Simulation summary

wurtzite GaN containing 33.3 at.% scandium relative to total cations, film orientation (0001), biaxial strain -3%, one Ga32Sc16N48 SQS, switching path: uniform, via layered hexagonal; r2SCAN meta-GGA (remark: not checked against measurements); polarization switching barrier: 499.5 meV per formula unit; energy difference between the reversed and initial states at fixed dopant positions: 0.9 meV per formula unit
polar orthorhombic (Pca21) ZrO2 with Ca on 3.12% of the cation sites and compensating vacancies on 1.56% of the O sites, (111) film at 0% biaxial strain, one quasi-random Zr31CaO63 cell, lowest unconstrained path found for polarization reversal in 32 formula units; r2SCAN+rVV10 (remark: not checked against measurements); polarization switching barrier: 27.2 meV per formula unit
polar orthorhombic (Pca21) HfO2 with Ce on 6.25% of the cation sites, (111) film at -3% biaxial strain, one quasi-random Hf30Ce2O64 cell, uniform polarization reversal through the tetragonal structure; DFT-LDA (remark: not checked against measurements); polarization switching barrier: 47.6 meV per formula unit; energy difference between the reversed and initial states at fixed dopant positions: 12.1 meV per formula unit; spontaneous polarisation along c, taken as half the switched charge: 59.3 μC/cm²
Ca-doped polar orthorhombic HfO2 (Pca2₁) with Ca on 3.12% of cation sites and charge-compensating vacancies on 1.56% of O sites, (001) film, +1% biaxial strain, one Hf31CaO63 SQS, lowest-barrier unconstrained switching path found, 32 f.u.; r2SCAN+rVV10 (remark: not checked against measurements; the path passes a structure below both polar states); polarization switching barrier: 32.2 meV per formula unit